First-principles data

Within HSE06, a (010)-oriented MgCu$_{2}$In$_{2}$S$_{5}$ surface in Cm, monoclinic (thickness t = 3.9 Å) is found to have a theoretical smallest direct gap of 2.178 eV.

Within HSE06, HfNbMnCo in F-43m, cubic is found to have a density of states within about 0.2 eV of the Fermi level of 0.361 states/eV per atom, a spin polarisation near the Fermi level of 44.44 % and a largest spin moment on one atom of 1.737 μB.

Within HSE06, Bi$_{3}$Te$_{4}$ in Cmmm, orthorhombic is found to have a density of states within about 0.4 eV of the Fermi level of 0.344 states/eV per atom.

Within HSE06, Nb$_{5}$Ru in C2/m, monoclinic is found to have a density of states within about 0.4 eV of the Fermi level of 0.675 states/eV per atom.

Na replacing Al in D0c Pt$_{3}$Al (site fraction 1/8) was studied in PBEsol, where its substitution energy equals 2.9 eV.

Within PBEsol, a neutral missing S atom (site 3 of 4) in CsIn$_{5}$S$_{8}$ in C2/m, monoclinic (42 atoms/cell) is found to have a theoretical widest gap near the Fermi level of 0.770 eV and a theoretical gap between filled and empty levels of 0.770 eV.

Rh3Co2Ru2Ti in Pmm2 was studied in r²SCAN, where its density of states within about 0.4 eV of the Fermi level equals 0.916 states/eV per atom, its spin polarisation near the Fermi level equals -14.58 % and its largest spin moment on one atom equals 1.944 μB.

Within PBEsol, a neutral Mo-on-Nb antisite in NbW$_{4}$Mo$_{5}$ in P4/mmm, tetragonal (40 atoms/cell) is found to have a density of states within about 0.4 eV of the Fermi level of 0.537 states/eV per atom.

Within HISS, a neutral S vacancy (next to 2 Cd and 4 Pb) in Pb6CdSnS8 in P2/m (32-atom cell) is found to have a theoretical widest gap near the Fermi level of 0.563 eV and a theoretical gap between filled and empty levels of 0.563 eV.

Within r²SCAN, Ba$_{4}$NiPt$_{7}$P$_{12}$ in P-1, triclinic (remark: doubtful: it includes the strain energy of another functional's geometry) is found to have an energy of mixing from BaPt2P3 and BaNi2P3 in the P21/c structure of 12.75 meV/atom.

A neutral Ca interstitial in Ca4Mg3 in R-3 (28-atom cell) was studied in LDA, where its density of states within about 0.4 eV of the Fermi level equals 0.869 states/eV per atom.

ordered Ge$_{0.4}$Si$_{0.6}$ in C2/c, monoclinic was studied in N12-SX, where its theoretical band gap equals 1.2 eV.

Within optB86b-vdW, a (110)-oriented V$_{2}$MoMn surface in Fm-3m, cubic (thickness t = 6.2 Å) is found to have a density of states within about 0.2 eV of the Fermi level of 1.182 states/eV per atom, a spin polarisation near the Fermi level of -12.89 % and a largest spin moment on one atom of 1.499 μB.

A neutral Cu-on-Mg antisite in MgSc$_{4}$Ir$_{2}$Cu in R-3m, rhombohedral (32 atoms/cell) was studied in PBEsol, where its density of states within about 0.4 eV of the Fermi level equals 0.652 states/eV per atom.

Within r²SCAN, the (11-20) surface of PtCu2 in P-3m1 (6.7 Å film) is found to have a mean distance to the nearest neighbour of 2.495 Å, a distance between the film's outermost nuclei of 5.229 Å and a shortest distance between two atoms of 2.407 Å.

A neutral Mo vacancy in MoBr4 in C2/m (30-atom cell) was studied in rVV10 (remark: doubtful: the cell, or its vacuum, may be too small for this result), where its theoretical gap between filled and empty levels equals 0.000 eV.